Calculated properties

PBE0 gives YGaO3 (R-3) (ordered R-3 structure with 43% unlike-atom pairs) (remark: doubtful: it includes the strain energy of another functional's geometry) an energy difference ΔE with respect to the R32 arrangement having 71% dissimilar-atom pairs of 40.48 meV/atom.